Simulation summary

monoclinic RaZr2O5 [C2/m]
functional: r2SCAN
phononic thermal conductivity κph parallel to the crystallographic a axis at 300 K from the BTE at the r2SCAN level: 1.65 W/(m·K)
lattice thermal conductivity along the b axis at 300 K (BTE, r2SCAN): 3.06 W/(m·K)
lattice thermal conductivity along the c axis at 300 K (BTE, r2SCAN): 1.83 W/(m·K)
phonon mean free path at which the normalized cumulative κL reaches 0.5 (BTE with r2SCAN, T = 300 K): 5.8 nm
isotropic average of the lattice thermal conductivity tensor at 300 K without isotopic disorder (phonon Boltzmann equation, r2SCAN meta-GGA): 2.16 W/(m·K)
Γ_4ph/Γ_total of heat-carrying phonons at 300 K (r2SCAN, BTE): 12.0 %